First-principles data

When monoclinic Al3Co2La3 in C2/m, #12 is calculated with r2SCAN, the NN Co–Al separation is 2.44 Å, the NN La–Co separation is 2.53 Å, the closest Al–Al contact distance is 3.23 Å and the NN La–Al separation is 3.27 Å.
When orthorhombic SnMg in Pmmn, #59 is calculated with r2SCAN, the average Bader volume per Mg atom is 7.9 Å3 and the average Bader volume per Sn atom is 40.5 Å3.